Computed values

InCu2Ga [P4/mmm] by r²SCAN (remark: doubtful: the cell and its end members may not have kept one structure) → In3Ga–Cu3Ga mixing energy (Pm-3m endmembers as reference) 143.1 meV atom⁻¹